{"compound": "P6/mmm TaB2(10-11) on Pbam PbZrO3(100)", "method": "r2SCAN+rVV10", "minimum atom–atom distance between film and substrate [Å]": 2.08, "interface dipole Δ [eV]": 0.995}
{"compound": "Au (100) on a RbLaS2 (10-14) substrate, fit 3", "method": "r2SCAN+rVV10", "minimum atom–atom distance between film and substrate [Å]": 2.46, "interface dipole Δ [eV]": 2.00}
{"compound": "Ni2Si (100) on an In2Se3 (10-10) substrate", "method": "r2SCAN+rVV10", "minimum atom–atom distance between film and substrate [Å]": 2.29, "interface dipole Δ [eV]": -0.518}
{"compound": "CoSi (100) on an AgGaSe2 (101) substrate", "method": "r2SCAN+rVV10", "minimum atom–atom distance between film and substrate [Å]": 2.38, "interface dipole Δ [eV]": -0.188}
{"compound": "TiSi2 (010) [Cmcm] on a Sb2Te3 (0001) substrate", "method": "r2SCAN+rVV10", "minimum atom–atom distance between film and substrate [Å]": 2.70, "interface dipole Δ [eV]": -0.638}
{"compound": "hexagonal C (0001) on a NaInSe2 (10-14) substrate", "method": "r2SCAN+rVV10", "minimum atom–atom distance between film and substrate [Å]": 3.33, "interface dipole Δ [eV]": -0.336}
{"compound": "I4/mcm Co2B(101) on Pnma Sb2Se3(100)", "method": "r2SCAN+rVV10", "minimum atom–atom distance between film and substrate [Å]": 2.18, "interface dipole Δ [eV]": 0.195}
{"compound": "Mo5Ge3 (101) on a Ta2O5 (100) substrate", "method": "r2SCAN+rVV10", "minimum atom–atom distance between film and substrate [Å]": 2.10, "interface dipole Δ [eV]": -0.555}
{"compound": "FeNi (001) on a MgS (100) substrate", "method": "r2SCAN+rVV10", "minimum atom–atom distance between film and substrate [Å]": 2.55, "interface dipole Δ [eV]": 1.93}
{"compound": "Fm-3m Au(111) on F-43m SiC(110)", "method": "r2SCAN+rVV10", "minimum atom–atom distance between film and substrate [Å]": 2.18, "interface dipole Δ [eV]": 0.222}
{"compound": "Sc3InN (100) on a Si2CN4 (100) substrate", "method": "r2SCAN+rVV10", "minimum atom–atom distance between film and substrate [Å]": 2.18, "interface dipole Δ [eV]": -0.982}
{"compound": "Pt5Se4 (001) on a trigonal Si3N4 (10-10) substrate", "method": "r2SCAN+rVV10", "minimum atom–atom distance between film and substrate [Å]": 1.99, "interface dipole Δ [eV]": -0.198}
{"compound": "R-3m Y2C(0001) on P63/mmc BaAgSb(10-10), fit 2", "method": "r2SCAN+rVV10", "minimum atom–atom distance between film and substrate [Å]": 2.97, "interface dipole Δ [eV]": 0.473}
{"compound": "Fm-3m TiN(100) on I4/mcm TlSe(211)", "method": "r2SCAN+rVV10", "minimum atom–atom distance between film and substrate [Å]": 2.47, "interface dipole Δ [eV]": -1.61}
{"compound": "CuGaSe2 (101) on a Si (111) substrate, fit 2", "method": "r2SCAN+rVV10", "minimum atom–atom distance between film and substrate [Å]": 2.26}
{"compound": "Au (110) on an YCuO2 (11-22) substrate, fit 3", "method": "r2SCAN+rVV10", "minimum atom–atom distance between film and substrate [Å]": 2.18, "interface dipole Δ [eV]": 1.67}
{"compound": "NdZn (110) on a ZnRh2O4 (110) substrate", "method": "r2SCAN+rVV10", "minimum atom–atom distance between film and substrate [Å]": 2.21, "interface dipole Δ [eV]": -1.67}
{"compound": "PdTe (10-10) on a Ca2SiO4 (100) substrate", "method": "r2SCAN+rVV10", "minimum atom–atom distance between film and substrate [Å]": 2.38, "interface dipole Δ [eV]": 1.54}
{"compound": "AlB2-type YSi2 (10-10) on a BaZrN2 (001) substrate", "method": "r2SCAN+rVV10", "minimum atom–atom distance between film and substrate [Å]": 1.80, "interface dipole Δ [eV]": 3.95}
{"compound": "P63/mmc Ta4AlC3(0001) on Fm-3m Mg2Si(111)", "method": "r2SCAN+rVV10", "minimum atom–atom distance between film and substrate [Å]": 2.64, "interface dipole Δ [eV]": 2.06}
{"compound": "Cu (111) on a Mg3Sb2 (10-11) substrate, fit 2", "method": "r2SCAN+rVV10", "minimum atom–atom distance between film and substrate [Å]": 2.43, "interface dipole Δ [eV]": 1.69}
{"compound": "NbSb2 (001) on a rhombohedral Ga2O3 (01-12) substrate", "method": "r2SCAN+rVV10", "minimum atom–atom distance between film and substrate [Å]": 2.03, "interface dipole Δ [eV]": -0.113}
{"compound": "Pm-3m NiAl(111) on Ama2 Sr2GeSe4(100)", "method": "r2SCAN+rVV10", "minimum atom–atom distance between film and substrate [Å]": 2.28, "interface dipole Δ [eV]": 1.64}
{"compound": "Ta4AlC3 (0001) on a GeSb2Te4 (0001) substrate", "method": "r2SCAN+rVV10", "minimum atom–atom distance between film and substrate [Å]": 2.75, "interface dipole Δ [eV]": 0.739}